r2SCAN run on S1 Se2 Zr2 (Immm) finished: average net Bader charge per Zr atom = 1.87 e, average net Bader charge per Se atom = -1.19 e, average net Bader charge per S atom = -1.36 e